Calculated properties

compound, symmetry, system, functional, remark, metastable E(−3/−2) - E_VBM [eV]
monoclinic HfO2, P21/c, Ti on Hf's site next to a vacancy of Hf, DFT-r2SCAN, the host may rearrange around Ti_Hf–v_Hf(-2); Ti_Hf–v_Hf can rearrange into a lower defect, 1.34